Calculated properties

r²SCAN on HSE06 geometries gives an Os substitutional on Sn (Os_Sn) in cassiterite (SnO2) (charge +1, spin 3/2, about D2h symmetry, nucleus: Sn with 6 O at 2.05 to 2.12 Å, 3.72 Å from the atom with the most spin, mean of 4 alike) (remark: the isotropic part lacks core polarization) an isotropic ¹¹⁹Sn hyperfine coupling a of -20.4 MHz and an axial ¹¹⁹Sn hyperfine coupling b (A∥ = a + 2b) of -1.68 MHz.